Simulation summary

- (110) Cr3 V1 W2 surface [P4/mmm, tetragonal], 8.4 Å film: DFT-HSE06 (remark: doubtful: it includes the strain energy of another functional's geometry) surface energy per unit area 3.68 J/m²
- Ti2Co [I4/mcm], (100) surface, 8.7 Å film: DFT-HSE06 (remark: doubtful: it includes the strain energy of another functional's geometry) surface energy per unit area 2.31 J/m²